Simulation summary

Y2PdAu (P4/mmm, tetragonal) / r2SCAN / Im ε_inter at ħω = 3 eV 4.9 / Im ε_inter at ħω = 5 eV 10
Pd4AgAu (Cmmm, orthorhombic) / r2SCAN / Im ε_inter at ħω = 3 eV 10 / Im ε_inter at ħω = 5 eV 4.9
Ag2Ga2Sn (C2/m, monoclinic) / r2SCAN / Im ε_inter at ħω = 3 eV 13 / Im ε_inter at ħω = 5 eV 3.0
ZrTaPt4 (C2/m) / r2SCAN / Im ε_inter at ħω = 3 eV 23 / Im ε_inter at ħω = 5 eV 13
Cu6Zn6Sn (Immm) / r2SCAN / Im ε_inter at ħω = 0.5 eV 120 / Im ε_inter at ħω = 0.75 eV 105 / Im ε_inter at ħω = 1 eV 83 / Im ε_inter at ħω = 1.25 eV 74 / Im ε_inter at ħω = 1.5 eV 50 / Im ε_inter at ħω = 2 eV 21
In7Ga4 (P-6m2, hexagonal) / r2SCAN / Im ε_inter at ħω = 3 eV 7.4 / Im ε_inter at ħω = 5 eV 1.5
Mo4Rh3Pt2 (C2/m, monoclinic) / r2SCAN / Im ε_inter at ħω = 3 eV 28 / Im ε_inter at ħω = 5 eV 8.8
ordered AgIn0.5Ga0.5 (R3m, rhombohedral) / r2SCAN / Im ε_inter at ħω = 0.5 eV 84 / Im ε_inter at ħω = 0.75 eV 61 / Im ε_inter at ħω = 1 eV 42 / Im ε_inter at ħω = 1.25 eV 30 / Im ε_inter at ħω = 1.5 eV 22 / Im ε_inter at ħω = 2 eV 15
Sr2RhIr3Ga4 (P-4m2, tetragonal) / r2SCAN / Im ε_inter at ħω = 3 eV 11 / Im ε_inter at ħω = 5 eV 5.0
ordered Hf0.25Zr0.75Cu (Cm, monoclinic) / r2SCAN / Im ε_inter at ħω = 3 eV 10 / Im ε_inter at ħω = 5 eV 7.5
Ca2In5Bi5 (C2/m) / r2SCAN+rVV10 / Im ε_inter at ħω = 0.5 eV 79 / Im ε_inter at ħω = 0.75 eV 66 / Im ε_inter at ħω = 1 eV 58 / Im ε_inter at ħω = 1.25 eV 43 / Im ε_inter at ħω = 1.5 eV 35 / Im ε_inter at ħω = 2 eV 26
Nb4Pd (C2/m, monoclinic) / r2SCAN / Im ε_inter at ħω = 3 eV 19 / Im ε_inter at ħω = 5 eV 13
ErAl2Ge2 (P-3m1, trigonal) / r2SCAN / Im ε_inter at ħω = 0.5 eV 12 / Im ε_inter at ħω = 0.75 eV 16 / Im ε_inter at ħω = 1 eV 22 / Im ε_inter at ħω = 1.25 eV 13 / Im ε_inter at ħω = 1.5 eV 13 / Im ε_inter at ħω = 2 eV 14
LaRhCN (P4/nmm) / r2SCAN / Im ε_inter at ħω = 0.5 eV 12 / Im ε_inter at ħω = 0.75 eV 12 / Im ε_inter at ħω = 1 eV 8.9 / Im ε_inter at ħω = 1.25 eV 11 / Im ε_inter at ħω = 1.5 eV 8.1 / Im ε_inter at ħω = 2 eV 6.8
Y2Zn5Ga3 (Ibam) / r2SCAN / Im ε_inter at ħω = 0.5 eV 41 / Im ε_inter at ħω = 0.75 eV 26 / Im ε_inter at ħω = 1 eV 21 / Im ε_inter at ħω = 1.25 eV 21 / Im ε_inter at ħω = 1.5 eV 23 / Im ε_inter at ħω = 2 eV 18
HfS (P63/mmc, hexagonal) / r2SCAN / Im ε_inter at ħω = 3 eV 13 / Im ε_inter at ħω = 5 eV 7.2
NbCoRhZn (F-43m, cubic) / r2SCAN / Im ε_inter at ħω = 3 eV 28 / Im ε_inter at ħω = 5 eV 8.3
Zr3GaC2 (P63/mmc, hexagonal) / r2SCAN / Im ε_inter at ħω = 3 eV 13 / Im ε_inter at ħω = 5 eV 10
La3Cu4 (Cmcm, orthorhombic) / r2SCAN / Im ε_inter at ħω = 3 eV 9.3 / Im ε_inter at ħω = 5 eV 6.0
CaLaBi (I4/mmm) / r2SCAN+rVV10 / Im ε_inter at ħω = 3 eV 12 / Im ε_inter at ħω = 5 eV 8.7
Ni3Zn (Cmmm, orthorhombic) / r2SCAN / Im ε_inter at ħω = 0.5 eV 66 / Im ε_inter at ħω = 0.75 eV 47 / Im ε_inter at ħω = 1 eV 43 / Im ε_inter at ħω = 1.25 eV 32 / Im ε_inter at ħω = 1.5 eV 26 / Im ε_inter at ħω = 2 eV 19
RhPd5In6 (Cmmm) / r2SCAN / Im ε_inter at ħω = 3 eV 9.0 / Im ε_inter at ħω = 5 eV 7.2
PtAsO4 (I41md, tetragonal) / r2SCAN / Im ε_inter at ħω = 0.5 eV 27 / Im ε_inter at ħω = 0.75 eV 16 / Im ε_inter at ħω = 1 eV 12 / Im ε_inter at ħω = 1.25 eV 10 / Im ε_inter at ħω = 1.5 eV 5.6 / Im ε_inter at ħω = 2 eV 7.8
Zr4AuGa (P4/mcc, tetragonal) / r2SCAN / Im ε_inter at ħω = 0.5 eV 99 / Im ε_inter at ħω = 0.75 eV 52 / Im ε_inter at ħω = 1 eV 36 / Im ε_inter at ħω = 1.25 eV 25 / Im ε_inter at ħω = 1.5 eV 21 / Im ε_inter at ħω = 2 eV 20